With PET-OMAD-S (machine-learned potential), we obtain for the (10-10) surface of ZrN (P63/mmc) (5.5 Å film) an E_surf of 1.71 J/m2. With MACE-MPA-0 (machine-learned potential), we obtain for Zr replacing Ti (Zr(Ti)) in Hf3N4Ti (Pm-3m, No. 221) (site fraction 1/4) a substitution energy of -0.01 eV. With HSE06@PBE, we obtain for a sheet of Sb4SeTe5 (C2/m, No. 12) (1L nanosheet) a conduction band minimum below the vacuum level of 4.11 eV. Calculations on Cu3Au-type MnNi3 (111) (4.0 Å slab) with PBEsol yield an average nearest-neighbor distance ⟨dNN⟩ of 2.416 Å, a film thickness (nucleus to nucleus) of 2.222 Å and a smallest interatomic separation of 2.394 Å. With RPBE, we obtain for In replacing Sn (In(Sn)) in a sheet of PtSe6SnZr (site fraction 1/4) a WF of 5.57 eV. Calculations on neutral antisite Zn on the S sublattice (Zn(S)) in SSeZn2 (R3m, No. 160) (supercell size: 28 atoms) with PBE yield a mean outward NN displacement Δr around the defect of 0.144 Å and a largest displacement magnitude among host-lattice atoms of 0.233 Å. With PBEsol, we obtain for W replacing Nb (W(Nb)) in AlCoNbTa (F-43m, No. 216) (site fraction 1/8) (remark: doubtful) a net magnetic moment of the simulation cell (spin only) of 9.732 μB. With LDA, we obtain for a neutral Cu interstitial defect (Cu(i)) in Mg2Si (Fm-3m, No. 225) (supercell size: 24 atoms) a theoretical energy of the lowest unoccupied state relative to the highest occupied state of 0.000 eV. Calculations on Sb replacing Te (Sb(Te)) (site 2 of 3) in Cd5HgS3Te3 (P3m1, No. 156) (site fraction 1/9) with PW91 (remark: doubtful: it includes the strain energy of another functional's geometry) yield a substitution energy of 1.46 eV. Calculations on P substituting for Si (site 3 of 4) in GeSi2 (C2/m) (1 in 16) with PBEsol yield a lattice parameter a of 20.09 Å, a cell parameter along the b axis of 3.903 Å, a cell parameter along the c axis of 6.755 Å, a mean distance between the dopant and its 4 nearest neighbours of 2.364 Å and a volume change per atom of -0.920 %. Calculations on the (010) surface of GeSi2N4 (P21/m) (7.5 Å film) with PBEsol yield a VBM depth below vacuum of 5.76 eV. Calculations on pyrite-type NiS2 with WC yield a density of states N(E) averaged over approximately EF ± 0.4 eV of 0.728 states/eV per atom. Calculations on vanadium replacing Ti in S4TiZr (P-3m1, No. 164) (site fraction 1/4) with PBE+D3(BJ) yield a net magnetic moment of the simulation cell (spin only) of 1.062 μB and a highest spin magnetic moment among all atomic sites of 0.990 μB. Calculations on a neutral O interstitial defect (O(i)) in CV2 (P-3m1, No. 164) (supercell size: 27 atoms) with PBEsol yield a largest displacement magnitude among host-lattice atoms of 2.151 Å. Experimentally, GaTe (monoclinic, C2/m) has a Debye temperature of 158 K. With PBEsol, we obtain for GaTe (I4/mcm, No. 140) (remark: doubtful) a C44 of 24.65 GPa, a ν (Hill average) of 0.217, a polycrystalline P-wave velocity of 3.138 km/s, a transverse acoustic velocity vT in polycrystalline form of 1.885 km/s and a θD^el of 208.8 K. Calculations on Bi substituting for Sn (next to 3 S and 3 Se) in PbSn2SSe2 (P3m1) (25% Bi) with WC (remark: doubtful) yield a net magnetic moment of the simulation cell (spin only) of 0.000 μB and a highest spin magnetic moment among all atomic sites of 0.000 μB.